Simulation summary

wurtzite aluminum nitride, germanium–beryllium defect pair (Ge_Al–Be_Al), charge -1, spin 1/2, about Cs symmetry, nucleus: N with 1 Be at 1.79 Å, 2 Al at 1.89 Å and 1 Ge at 1.95 Å, 1.95 Å from the atom with the most spin by DD-PBE0 on HSE06 geometries (remark: this charge is never the stable one) → ¹⁴N Fermi contact hyperfine constant 57.4 MHz, axial part b of the ¹⁴N hyperfine interaction (A∥ = a_iso + 2b) 6.68 MHz, ¹⁴N NQCC 1.68 MHz, spin density integrated over the atom's Voronoi cell 0.137 electrons